Compound  Symmetry  Case  Theory  Remark  Nearest-neighbor Pb–As distance (4 As atoms) [Å]  Pb–As stretching force constant for the 4 nearest As neighbors [eV/Å²]
zinc-blende GaAs  F-43m  Pb on Ga's site, charge +1  HSE06  from a small supercell, whose images affect the defect strongly  2.65  6.9